Computed values

formula & symmetry & method & result \\
\hline
chromium tin selenide Cr$_{3}$Sn$_{2}$Se$_{8}$ & C2/m, no. 12 & HSE & theoretical band gap 0.00 eV \\
potassium indium titanium bromide KIn$_{2}$TiBr$_{6}$ & P$\bar{1}$, no. 2 & r2SCAN+U+rVV10 & net moment 0.10 μB per atom \\
ytterbium iron germanide YbFe$_{2}$Ge$_{2}$ & I4/mmm, no. 139 & r²SCAN & net moment 1.03 μB per atom \\
thallium plutonium zirconium sulfide Tl$_{4}$Pu$_{3}$ZrS$_{8}$ & R$\bar{3}$m, no. 166 & r2SCAN+rVV10 & volume 25.9 Å³ per atom \\
intermetallic ZrCu & Cm, no. 8 & r²SCAN & states at the Fermi level per eV per atom of its element (Zr 4d) 1.31; states at the Fermi level per eV per atom of its element (Cu 3d) 0.16 \\
intermetallic LaPt$_{4}$Sn$_{2}$ & I4/mcm, no. 140 & r²SCAN & field gradient Vzz (La) 21.9 ×10²¹ V/m²; field gradient's asymmetry (La) 0.00; quadrupole coupling size (La) 109 MHz; highest NQR line (La) 23.3 MHz; field gradient Vzz (Sn) -9.61 ×10²¹ V/m²; field gradient's asymmetry (Sn) 0.88 \\
cesium lanthanum plutonium sulfide Cs$_{2}$LaPuS$_{4}$ & P2/m, no. 10 & r2SCAN+rVV10 shifted to the HSE06 gap & refractive index at 589 nm (nearly perpendicular to the ab plane) 2.14; refractive index at 589 nm (at 4° from a) 2.30; refractive index at 589 nm (along b) 2.35 \\
rubidium copper chromium chloride RbCuCrCl$_{6}$ & C2, no. 5 & r2SCAN+U+rVV10 & electron density of states mass 17 m_e; effective density of conduction states at 300 K 1.8e+21 per cm³; distance to the next conduction band of its spin 1.32 eV; hole density of states mass 18 m_e; effective density of valence states at 300 K 1.9e+21 per cm³; distance to the next valence band of its spin 0.35 eV \\